Calculated properties

Within PBEsol, the (0001) face of PdAg6 (No. 166) is found to have an E_surf of 1.17 J/m^2.
Within r2SCAN+rVV10, the (110) face of Cu2CdGeTe4 (No. 121) (remark: may be polar) is found to have an E_surf of 0.53 J/m^2.
The (10-10) face of Na8Tl7Ni8ScF48 (No. 149) was studied in r2SCAN (remark: may be polar), where its E_surf equals 0.75 J/m^2.
Within r2SCAN, the (112) face of Fe6CoSi (No. 123) is found to have an E_surf of 2.37 J/m^2.
Within r2SCAN, the (130) face of Sr2CaP2 (No. 36) is found to have an E_surf of 0.63 J/m^2.
The (310) face of Zn16Si16Sb31N (No. 5) was studied in r2SCAN (remark: perhaps lowered by a distortion), where its E_surf equals 0.65 J/m^2.
The (021) face of RbGdMo2O8 (No. 60) was studied in r2SCAN, where its E_surf equals 0.43 J/m^2.
The (01-1) face of Cd4Te3O11(TeO3) (No. 2) was studied in r2SCAN, where its E_surf equals 0.72 J/m^2.
Within r2SCAN, the (120) face of BiCu8Ga7O16 (No. 12) is found to have an E_surf of 0.52 J/m^2.
Within r2SCAN+rVV10, the (010) face of Ag2HgSiTeS3 (No. 8) is found to have an E_surf of 0.46 J/m^2.
The (110) surface of Ca5Ac2 (I4/mmm) was studied in r2SCAN, where its E_surf equals 0.55 J/m^2.
The (001) face of perovskite YVO3 (No. 62) was studied in r2SCAN+U, where its E_surf equals 1.64 J/m^2.